Simulation summary

amorphous In-Ga-Zn-O (In:Ga:Zn = 1:4:1), O atom (bonded to 1 In and 2 Ga; 3.46 Å from the defect) at an O vacancy (charge 0; the missing O was bonded to 1 In and 2 Ga; nearest metals Ga at 1.3 Å, In at 1.9 Å, Ga at 2.0 Å, Zn at 3.3 Å and Ga at 3.4 Å) by r2SCAN (remark: such values missed their lab check; a learned potential made the glass) -> ¹⁷O quadrupole coupling constant (C_Q) 5.41 MHz, η$_{Q}$ 0.67
amorphous ternary oxide containing indium and gallium in a mole ratio of 1 to 5, O atom (bonded to 3 Ga at 1.83 to 2.02 Å), quenched structure 8, no defects by LAK on r2SCAN geometries (remark: such values missed their lab check; a learned potential made the glass) -> ¹⁷O quadrupole coupling constant (C_Q) 4.88 MHz
amorphous ternary oxide containing indium and gallium in a mole ratio of 2 to 1, O atom (bonded to 2 In and 1 Ga; to 3 In and 1 Ga without the defect; 3.43 Å from the defect) at interstitial H (charge +1; as a hydroxyl; nearest metals In at 2.3 Å, In at 2.5 Å, In at 2.8 Å, In at 2.8 Å and In at 2.8 Å) by r2SCAN (remark: such values missed their lab check; a learned potential made the glass) -> ¹⁷O quadrupole coupling constant (C_Q) 4.89 MHz, η$_{Q}$ 0.16
amorphous ternary oxide containing indium and zinc in a mole ratio of 5 to 1, O atom (bonded to 4 In; 2.43 Å from the defect) at an O vacancy (charge +2; the missing O was bonded to 4 In; nearest metals In at 2.0 Å, In at 2.5 Å, In at 2.9 Å, In at 3.0 Å and Zn at 3.2 Å) by HSE06 on r2SCAN geometries (remark: such values missed their lab check; a learned potential made the glass; includes a lasting rearrangement of the glass) -> ¹⁷O quadrupole coupling constant (C_Q) -3.22 MHz